crystal	system	theory	remark	Gibbs energy barrier at 25 °C (largest rise from the reactants or any minimum reached first) [kJ/mol]	log10 of the Eyring rate per bond in s⁻¹ (25 °C, 1 mol/L of preassociated etchant)
oxidation of the Si–Ge bond in SiH2(GeH3)-GeH3 (a cluster model of SiGe) by aqueous H2O2 in the presence of HCl	3 extra explicit H2O, preassociated etchant at 1 mol/L, concerted oxidation	ωB97M-V/SMD//B3LYP-D4	this method missed its lab check; ωB97M-V's barriers for Ge and SiGe are far above those from measured etch rates	139.5	-11.6